*CH$_3$OH → *CH$_2$OH + *H on Rh(211) predosed with chlorine to 5.6 atoms nm⁻² (surface cell area 1.07 nm²) was studied in rev-vdW-DF2 (remark: not checked against measurements), where its reaction energy relative to isolated adsorbed species, without coadsorbate interactions equals 0.21 eV.

Within HSE06-D3(BJ)//r²SCAN+rVV10, the reaction O-SiH2I* + O → O-SiHI* + OH (hydrogen abstraction by a radical; following O-H* + SiH2I2 → O-SiH2I* + HI; the grafted Si is bonded to one O of the surface) on α-cristobalite SiO2(101) with 4.9 single silanols per nm² (1.63 nm² cell) (remark: not checked against measurements) is found to have an E$_{rxn}$ (non-interacting reactants to non-interacting products) of -0.67 eV.

the reaction Cu(dmap)2* + H* → Cu(dmap)* + Hdmap* on Al/Cu-terminated θ-CuAl2(101) (Hdmap: 1-dimethylamino-2-propanol, dmap: 1-dimethylamino-2-propoxide) was studied in RPBE//rev-vdW-DF2 (remark: this method puts whole depositions too far uphill; a bond is so stretched that an adsorbate may be little more than its pieces), where its reaction energy relative to isolated adsorbed species, without coadsorbate interactions equals -0.30 eV.

Within RPBE//rev-vdW-DF2, the surface step H$_2$* → 2 H* over mixed Al/Ni-terminated NiAl(110) carrying 7.5 I per nm² (surface cell area 0.94 nm²) (remark: not checked against measurements) is found to have a reaction energy relative to isolated adsorbed species, without coadsorbate interactions of 0.37 eV.

the surface reaction SiN(CH$_3$)$_2$* + H* → HN(CH$_3$)$_2$* + Si* on the Co/Si-terminated CoSi$_2$(110) surface was studied in r²SCAN+rVV10//rev-vdW-DF2 (remark: not checked against measurements), where its reaction energy relative to isolated adsorbed species, without coadsorbate interactions equals 0.50 eV.

The ligand transfer F* + BCl3 → Cl* + BFCl2, which hands Cl to a top Ga atom (originally bonded to 5 F; already with 1 Cl in place of as many F) on fivefold site on the (01-12) surface of GaF$_3$ (2.01 nm² surface cell) was studied in HSE06-D3(BJ)//r²SCAN+rVV10 (remark: not checked against measurements; other bonds change too), where its ΔE$_{rxn}$ (separated reactants → adsorbed products, before desorption) equals -1.03 eV.

Within optB88-vdW//rev-vdW-DF2, the reaction Mo(N(CH3)2)4* → Mo(N(CH3)2)3* + N(CH3)2* on Si-terminated tetragonal MoSi2(112) (remark: this method puts whole depositions too far uphill) is found to have a reaction energy relative to isolated adsorbed species, without coadsorbate interactions of -2.32 eV.

Within r²SCAN+rVV10, the reaction Ge-Se + CH3OH → Ge-OCH3 + H-Se of one molecule with one Ge-Se bond in amorphous-phase GeSe (at one 2.58 Å bond picked as typical, with the attacked Ge bonded to 2 Se and 1 Ge, and the leaving Se to 3 Ge at angles of 92° and 93° to the bond) (remark: this method missed its lab check on reaction energies; a learned potential made the glass; other bonds change too; includes a lasting rearrangement of the glass) is found to have a reaction energy relative to the gas-phase molecule and the pristine glass (negative = exothermic) of 1.86 eV.

Ta(NH)I$_4$* + H* → Ta(NH)I$_3$* + HI* on the N-terminated ε-TaN(10-11) surface was studied in r²SCAN+rVV10//rev-vdW-DF2 (remark: this method puts whole depositions too far uphill; a pose with a barely broken bond is lower), where its reaction energy relative to isolated adsorbed species, without coadsorbate interactions equals 2.40 eV.

Within RPBE//rev-vdW-DF2, the bond-breaking step HCHO* → CH$_2$* + O* on oxygen-precovered ruthenium (0001), 11.8 O nm⁻² (surface cell area 1.02 nm²) (remark: not checked against measurements) is found to have a reaction energy relative to isolated adsorbed species, without coadsorbate interactions of 0.05 eV.

Within rev-vdW-DF2, *SiH$_3$CH$_3$ → *SiH$_2$CH$_3$ + *H on the Si/Ti-terminated Ti$_5$Si$_3$(0001) facet (remark: not checked against measurements; the program warned about an electronic state) is found to have a reaction energy relative to isolated adsorbed species, without coadsorbate interactions of -1.05 eV.

The reaction Si-C + CH3OH → Si-OCH3 + H-C of one molecule with one Si-C bond in a-SiOCN containing 11 at.% H (Si$_{40}$O$_{40}$N$_{18}$C$_{10}$H$_{14}$ cell) (reacting bond 1.98 Å, picked for a low TS and a low product, attacked Si CN = 2 O + 1 N + 1 C, leaving C CN = 2 H + 2 Si, angles to the bond 97°/109°/140°) was studied in r²SCAN on r²SCAN+rVV10 geometries (remark: the same calculation in r2SCAN+rVV10 missed its lab check on reaction energies; the glass is a bond-switching model), where its reaction energy relative to the gas-phase molecule and the pristine glass (negative = exothermic) equals -2.86 eV.

The etch step F(g) → F (on its neighbour Si), with the surface's Si-Si (the named bond) parted (the first reaction of F• near the Si-Si dimer bond of (*Si)2(*SiCl)SiCl) on Si(100)(2×1)-Cl, one Cl atop each dimer atom (1.18 nm² surface cell) was studied in HSE06-D3(BJ)//r²SCAN+rVV10 (remark: not checked against measurements), where its ΔE$_{rxn}$ (separated reactants → product) equals -3.57 eV.

the reaction Al(N(CH3)2)2* + ZrCl4* → Al(N(CH3)2)2Cl* + ZrCl3* on Al-terminated D023-ZrAl3(110) was studied in RPBE//rev-vdW-DF2 (remark: this method puts whole depositions too far uphill), where its reaction energy relative to isolated adsorbed species, without coadsorbate interactions equals 0.44 eV.

the reaction cyclo[CCCHCHCHCH]* → CCHCHCHCHC* on Si/Ti-terminated C54-TiSi2(131) (axes a < b < c) was studied in RPBE//rev-vdW-DF2 (remark: not checked against measurements), where its reaction energy relative to isolated adsorbed species, without coadsorbate interactions equals 0.65 eV.

Within r²SCAN+rVV10, the reaction AlMe2* → AlMe* + Me* (further dissociation; following AlMe3 → AlMe2* + Me*; the grafted Al is bonded to four Ta of the surface) on clean tantalum (110) surface (1.23 nm² surface cell) (remark: not checked against measurements; the initial surface has a lower form) is found to have a ΔE$_{rxn}$ of -0.41 eV and a ΔE$_r$ (product at best site found) of -0.75 eV.